Computed values

PBEsol predicts that the (010) surface of Sc3In2Se6 (C2/m) (11.5 Å film) has a DOS within ~0.2 eV of EF of 0.301 states/eV per atom. HISS gives RhGaO₄(1 0 0) surface (#109) (thickness t = 9.5 Å) a DOS within ~0.2 eV of EF of 0.372 states/eV per atom. MS1 predicts that tin replacing gallium in MgGa (#2) (1 of 16 replaced) has a DOS within ~0.4 eV of EF of 0.306 states/eV per atom. HSEsol predicts that Ba₂CaUO₆(0 1 0) surface (#14) (thickness t = 12.2 Å) has a calculated E_gap of 3.46 eV. HSE06 gives CaIrPtSi₂(1 0 0) surface (#129) (thickness t = 8.2 Å) (remark: doubtful: it includes the strain energy of another functional's geometry) an E_surf of 1.60 J/m². r²SCAN+SOC gives Zr₃Sn(1 1 1) surface (#221) (thickness t = 7.6 Å) (remark: doubtful: it includes the strain energy of another functional's geometry) an E_surf of 1.47 J/m². r²SCAN+rVV10 gives TiIrAu (C2/m) a DOS within ~0.4 eV of EF of 0.547 states/eV per atom. r2SCAN gives RbHg₂F₅ (#71) a calculated largest gap near EF of 1.997 eV and a calculated HOMO-LUMO gap of 1.997 eV.